Computed values

We ran HSE06 ΔSCF on r2SCAN geometries on an O atom (of a hydroxyl; neighbours Ga at 1.90 Å (which has 4 O), Zn at 1.98 Å (4 O), Zn at 2.46 Å (3 O); H at 0.987 Å; 0.99 Å from the defect) at interstitial H (charge -1; as a hydroxyl; nearest metals Ga at 2.4 Å, Zn at 2.5 Å, Zn at 2.6 Å, Zn at 2.6 Å and Ga at 2.7 Å) in amorphous GaZnO_x (Ga/Zn = 2/1) (remark: a learned potential made the glass; metals trap two of the electrons; includes a lasting rearrangement of the glass; without the cell's charged background, about 0.2 eV higher per unit of positive charge) and found that its core-level O 1s binding-energy shift (relative to its element's mean in the defect-free film) is 1.35 eV.

We ran rev-vdW-DF2 on BH2 adsorbed on Ir(211) precovered with 14.6 F per nm² (1.09 nm² cell) (remark: this method missed its lab check on clean surfaces; the layer rearranges into a higher form than its reference, and a lower one may exist; an adsorbed state may be short-lived; the layer has a lower arrangement that the search missed) and found that its change in adsorption energy from the clean surface (positive if weaker) is 0.63 eV.

We ran DFT-r2SCAN on an O atom (bonded to 2 Ga and 1 Zn; 3.73 Å from the defect) at interstitial H (charge +1; as a hydroxyl; nearest metals Ga at 2.4 Å, In at 2.5 Å, Ga at 2.5 Å, Ga at 2.8 Å and Ga at 3.0 Å) in amorphous phase of In-Ga-Zn-O with 2:3:1 cation stoichiometry (remark: such values missed their lab check; a learned potential made the glass; includes a lasting rearrangement of the glass) and found that its quadrupole coupling C_Q of ¹⁷O is 5.92 MHz and its field-gradient asymmetry η is 0.39.

We ran DFT-r2SCAN on Ni2Si [Pnma] (Co2Si-type structure, axes b < a < c, in tension along [100], other stresses relaxed) and found that its transverse strain (perpendicular to the load and to [010], at 1% tensile strain) is -0.3 %, its transverse strain (perpendicular to the load and to [010], at 2.5% tensile strain) is -0.7 %, its transverse strain (perpendicular to the load and to [010], at 3.8% tensile strain) is -1.0 %, its transverse strain (perpendicular to the load and to [010], at 4.4% tensile strain) is -1.1 %, its transverse strain (perpendicular to the load and to [010], at 5% tensile strain) is -1.3 % and its transverse strain (perpendicular to the load and to [010], at 6.2% tensile strain) is -1.6 %.